{"compound": "B3N2P", "space_group": "No. 119", "method": "GLLB-SC", "average electron effective mass [m₀]": 0.45}
{"compound": "AgAlO2", "space_group": "P63/mmc", "method": "PBEsol", "average electron effective mass [m₀]": 0.50}
{"compound": "ClHPb", "space_group": "No. 129", "system": "cell parameters taken from PbFCl", "method": "PBEsol", "average electron effective mass [m₀]": 0.27}
{"compound": "Rb2SiF6", "space_group": "Fm-3m", "method": "PBEsol", "average electron effective mass [m₀]": 0.53}
{"compound": "dolomite (C2CaMgO6)", "system": "(0001) plane strained biaxially by -3%", "method": "PBE", "remark": "doubtful", "average electron effective mass [m₀]": 2.12}
{"compound": "rutile O2Sn", "system": "(001)-plane biaxial strain: +3%, cell clamped out of plane", "measured": "unstrained O2Sn (P42/mnm): electron mass 0.3 m_e (density-of-states)", "method": "PBEsol", "average electron effective mass [m₀]": 0.15}
{"compound": "BrKO3", "space_group": "No. 160", "system": "(0001) plane strained biaxially by +1.2%", "method": "GLLB-SC", "average electron effective mass [m₀]": 0.73}
{"compound": "vacancy-ordered double perovskite Cl6Cs2Sn", "system": "(001) plane strained biaxially by -0.5%", "method": "LDA", "average electron effective mass [m₀]": 0.54}